{"formula": "Cl_O in amorphous In-Ga-Zn-O (In:Ga:Zn = 3:2:1)", "case": "site average", "xc": "HSE06 (relaxed in HSE06)", "remark": "a learned potential made the glass; not checked against measurements; a lower hop is often missed; one hop doesn't show how mobile it is; the sites that gave a value needn't be typical", "lowest single-jump migration energy of Cl (charge +1) [eV]": 1.78}
{"formula": "interstitial F in amorphous InGaZnO4", "case": "mean over sites", "xc": "DD-PBE0", "remark": "a learned potential made the glass; not checked against measurements; a lower hop is often missed; one hop doesn't show how mobile it is", "lowest single-jump migration energy of F (charge -1) [eV]": 1.09}
{"formula": "O vacancy filled by one H in amorphous In-Sn-Zn oxide, In:Sn:Zn atomic ratio 1:1:1", "case": "site average", "xc": "DD-PBE0", "remark": "a learned potential made the glass; not checked against measurements; in r2SCAN it would probably ionise first at some sites", "lowest single-hop barrier from metal-bound H to hydroxyl, charge state +1 [eV]": 1.22, "Ea,min of a single metal-to-metal H hop, q = +1 [eV]": 2.04}
{"formula": "H at an interstitial site in amorphous In-Si oxide (In:Si = 5:1 at. ratio)", "case": "site with 1 In neighbours, averaged over 3 sites", "xc": "HSE", "remark": "a learned potential made the glass; not checked against measurements; in r2SCAN it would probably ionise first at some sites; a larger cell would probably lower r2SCAN's barrier at some sites", "lowest single-hop barrier from metal-bound H to hydroxyl, charge state -1 [eV]": 0.71}